Computed values

* monoclinic CoPdGe₂ (P2₁, no. 4): DFT-LDA formation enthalpy -0.25 eV per atom
* orthorhombic ordered Hf₀.₂₅Ti₀.₇₅N (Cmmm, no. 65): SevenNet-0 (machine-learned potential) formation enthalpy -1.79 eV per atom
* rhombohedral ordered MnS₀.₅Te₀.₅ (R3̄m, no. 166): r²SCAN (remark: not the ground state; doubtful: it includes the strain energy of another functional's geometry) formation enthalpy -0.66 eV per atom
* Hf2Ta3C5 (R-3m): MACE-MPA-0 (machine-learned potential) formation enthalpy -0.85 eV per atom
* CsRbPb2Cl6 (P4/mmm): GGA-PBEsol formation enthalpy -1.53 eV per atom
* trigonal TiPtS₂Se₂ (P3m1, no. 156): optB88-vdW (remark: doubtful: it includes the strain energy of another functional's geometry) formation enthalpy -0.91 eV per atom
* LiPt2 (Fd-3m): PET-OMAD-S (machine-learned potential) formation enthalpy -0.36 eV per atom
* Al3PAs2 (I-4m2): r²SCAN formation enthalpy -0.67 eV per atom